DFT results

vdW-DF-C09 run on Rh3ScC [Pm-3m, No. 221], B_i⁰ center, 35-atom host supercell finished: calculated occupied-unoccupied gap = 0.000 eV
LDA run on Sn4HfSe10 [P-3m1, No. 164] finished: calculated occupied-unoccupied gap = 0.194 eV, calculated maximum gap around the Fermi energy = 0.362 eV